corundum-type Ti$_{2}$O$_{3}$; vdW-DF2; spin moment of Ti 0.00 μB
perovskite YTiO3 (space group Pnma); r²SCANh; spin moment of Ti 0.67 μB; vs lab value: ordered moment 0.77 μB (powder, for Ti, low temperature, neutron diffraction)
GaTi$_{2}$ (space group P6$_{3}$/mmc, #194); SCAN; spin moment of Ti 0.64 μB
Magnéli phase Ti$_{4}$O$_{7}$; revPBE+D3; spin moment of Ti 0.28 μB
InTiPd$_{2}$ (space group Fm-3m, #225); DFT-PBE; spin moment of Ti 0.00 μB
TiOBr (space group Pmmn); MS2; spin moment of Ti 0.67 μB
B2 NiTi; DFT-r2SCAN; spin moment of Ti 0.00 μB; spin moment of Ni 0.00 μB
B19 PtTi (space group Pmma, #51); DFT-r2SCAN; spin moment of Ti 0.33 μB
A15 IrTi$_{3}$; MS2; spin moment of Ti 0.28 μB
TiBr$_{2}$ (space group P-3m1, #164); vdW-DF3-opt2; spin moment of Ti 1.22 μB
CsCl-type CoTi; HSE06+D3; spin moment of Ti 0.47 μB; spin moment of Co 1.70 μB
β-AuTi$_{3}$ (space group Pm-3n, #223); vdW-DF-cx; spin moment of Ti 0.00 μB
CdI2-type TiCl$_{2}$; LAK (remark: it relaxed far from the starting structure); spin moment of Ti 1.51 μB
Mn$_{2}$Ti Laves phase; HSEsol; spin moment of Ti 0.94 μB; spin moment of Mn 3.84 μB
Au$_{2}$Ti (space group I4/mmm, #139); r²SCAN0; spin moment of Ti 0.99 μB
half-Heusler CoTiSb; vdW-DF3-opt2; spin moment of Ti 0.00 μB; spin moment of Co 0.00 μB